monoclinic gallium oxide, Li-Li pair (Li(Ga)–Liᵢ), charge 0, spin 1/2, on the Ga site with 4 O at a mean 1.84 Å, about C1 symmetry, nucleus: Ga with 6 O at 1.93 to 2.06 Å, 2.0 Å from the atom with the most spin by HSE06 (remark: a lower, rearranged state exists; the isotropic part lacks core polarization) → principal value of A(⁶⁹Ga) closest to zero -62.2 MHz, ⁶⁹Ga principal hyperfine coupling constant (second largest in magnitude) -63.1 MHz, ⁶⁹Ga A-tensor eigenvalue of largest magnitude -63.3 MHz
wurtzite gallium nitride, Mg-Mg pair (Mg(Ga)–Mg(Ga)), charge -1, spin 1/2, about Cs symmetry, nucleus: Ga with 4 N at 1.93 to 1.95 Å, 1.93 Å from the atom with the most spin, mean of 2 alike by HSE06 (remark: the isotropic part lacks core polarization) → principal value of A(⁶⁹Ga) closest to zero -94.1 MHz, ⁶⁹Ga principal hyperfine coupling constant (second largest in magnitude) -94.3 MHz, ⁶⁹Ga A-tensor eigenvalue of largest magnitude -99.4 MHz